Computed values

Crystal & Space group & Case & Functional & Quadrupole coupling eQVzz/h of ⁶⁷Zn [MHz] & Net spin on the atom (in its Voronoi cell) [electrons] \\
\hline
wurtzite ZnO & No. 186 & oxygen–zinc divacancy, charge +1, spin 1/2, about C1 symmetry, nucleus: Zn with 4 O at 1.93 to 2.00 Å, 2.0 Å from the atom with the most spin, the lower in isotropic coupling's size of 2 such & PBEsol on HSE06 geometries & 12.6 & 0.013 \\